{"formula": "AlN3Sc2", "sg": "#12", "case": "-4.5% uniaxial strain along [100]", "xc": "GLLB-SC", "theoretical band gap [eV]": 1.60}
{"formula": "ScBi2AlO6", "sg": "R3", "xc": "MACE-MPA-0 (machine-learned potential)", "lowest optical phonon at the zone centre (negative if imaginary) [cm⁻¹]": 70.45}
{"formula": "NiSi", "sg": "P63/mmc", "case": "started as wurtzite", "xc": "PBE", "density of states within about 0.2 eV of the Fermi level [states/eV per atom]": 0.507, "mean Fermi velocity [10⁵ m/s]": 6.844, "energy relative to the P213 structure [meV/atom]": 382.2}
{"formula": "ZrMoCN", "sg": "R3m", "xc": "LAK", "energy of formation [eV per atom]": -0.77}
{"formula": "hexagonal cadmium(II) sulfide", "case": "-1.6% biaxial strain in the (0001) plane", "xc": "PET-MAD-S 1.6+D3(BJ) (machine-learned potential)", "lowest optical phonon at the zone centre (negative if imaginary) [cm⁻¹]": 37.07}
{"formula": "Al2Sn", "sg": "#180", "xc": "PET-OMat-S (machine-learned potential)", "bulk modulus [GPa]": 56}
{"formula": "AuCo", "sg": "#166", "xc": "PBE", "density of states within about 0.2 eV of the Fermi level [states/eV per atom]": 1.217, "mean Fermi velocity [10⁵ m/s]": 3.169, "spin polarisation near the Fermi level [%]": -76.53, "largest spin moment on one atom [μB]": 1.807}
{"formula": "IrMn3Mo3Pt", "sg": "#6", "case": "+4.5% biaxial strain in the (001) plane", "xc": "PET-OMat-S (machine-learned potential)", "volume [Å³ per atom]": 14.6}